| compound | symmetry | system | functional | remark | result |
|---|---|---|---|---|---|
| TiNbN2 | P-6m2 | at 4 GPa | r²SCAN | - | DOS near EF (about ±0.2 eV) 0.450 states/eV per atom; average electron speed at the Fermi level 3.686 10⁵ m/s |
| SnSbCl | P3m1 | at 2 GPa | PBE+D3(BJ) | doubtful | DOS near EF (about ±0.2 eV) 0.265 states/eV per atom |
| ZrTaSiGe | Pmm2 | - | GGA-PBE | - | DOS near EF (about ±0.2 eV) 0.433 states/eV per atom |
| NbRhCoAg | Pmmm | - | GGA-PBEsol | - | DOS near EF (about ±0.2 eV) 0.248 states/eV per atom; average electron speed at the Fermi level 3.768 10⁵ m/s |